First-principles data

PBE+D3(BJ) predicts that MoVS4 [No. 187] has a N(E) within ~0.2 eV of E_F of 0.311 states/eV per atom, a degree of spin polarisation around E_F of -36.50 % and a max. atomic spin moment m_s of 0.691 Bohr magnetons. GGA-PBE gives ordered Pd2Ge0.5Si0.5 [No. 187] a N(E) within ~0.2 eV of E_F of 0.512 states/eV per atom. r²SCAN gives Ag3Co3Sn2 [R-3m] a N(E) within ~0.2 eV of E_F of 0.620 states/eV per atom, a degree of spin polarisation around E_F of -50.64 % and a max. atomic spin moment m_s of 1.916 Bohr magnetons. GGA-PBE predicts that Ni2InSb [No. 31] (+0.75% uniaxial strain parallel to [010]) has a N(E) within ~0.2 eV of E_F of 0.389 states/eV per atom. GGA-PBEsol predicts that Pt2AgCu5 [Cmmm] (+1.5% biaxial strain in the (010) plane) (remark: doubtful) has a N(E) within ~0.2 eV of E_F of 0.371 states/eV per atom. GGA-PBE predicts that Ga3AlNAs3 [No. 8] (remark: doubtful) has a N(E) within ~0.2 eV of E_F of 0.049 states/eV per atom. GGA-PBE predicts that SrNbO3 [No. 221] (at the lattice parameters of SrTiO3) has a N(E) within ~0.2 eV of E_F of 0.217 states/eV per atom. SCAN gives Ag3As [No. 25] a N(E) within ~0.2 eV of E_F of 0.302 states/eV per atom and a mean Fermi speed of 7.609 10⁵ m/s.